{"compound": "a-SiO₂ surface with an areal OH density of 4.1 × 10¹⁴ cm⁻²", "system": "reaction O-H* + O-GeMe3* → (O)2GeMe2* + CH4 (later ligand exchange; following O-H* + GeMe4 → O-GeMe3* + CH4; the grafted Ge is bonded to one O of the surface), 1.45 nm² cell", "method": "rev-vdW-DF2//r²SCAN+rVV10", "remark": "r2SCAN+rVV10 missed its lab check on barriers; one patch of a glass that a learned potential made", "Ea [eV]": 2.02, "transition-state energy relative to the adsorbed products [eV]": 2.31}
{"compound": "β-Si₃N₄(0001) terminated with 6.0 NH₂ and 6.0 NH groups per nm²", "system": "reaction N-H* + SiMe2Cl2 → N-SiMe2Cl* + HCl (first ligand exchange), 1.50 nm² cell", "method": "r²SCAN+rVV10", "remark": "this method missed its lab check on barriers", "activation energy Ea measured from the adsorbed state [eV]": 0.68, "ΔE‡ relative to separated reactants [eV]": 0.23}
{"compound": "H-terminated Ge(111) (one H per surface Ge atom)", "system": "etch step (*Ge)GeF3 + H2O(g) → *GeH + GeF3(OH)(g) (H2O breaking the last Ge-Ge back bond; once the site has reacted with 2 HF), 1.25 nm² cell", "method": "HSE06-D3(BJ)//r²SCAN+rVV10", "remark": "r2SCAN+rVV10 missed its lab check on barriers; its electronic state is in doubt", "Ea (from the adsorbed state) [eV]": 2.27, "E(TS) − E(separated reactants) [eV]": 1.98}
{"compound": "H-terminated Si(110) (one H per surface Si atom)", "system": "etch step (*Si)(*SiH)SiF2 + HF(g) + NH3(g) → (*Si)SiF3 + *SiH2 + NH3(g) (HF breaking the Si-Si chain bond, with NH3 as the proton's relay; once the site has reacted with 1 HF), 1.25 nm² cell", "method": "rev-vdW-DF2//r²SCAN+rVV10", "remark": "r2SCAN+rVV10 missed its lab check on barriers", "Ea (from the adsorbed state) [eV]": 0.87}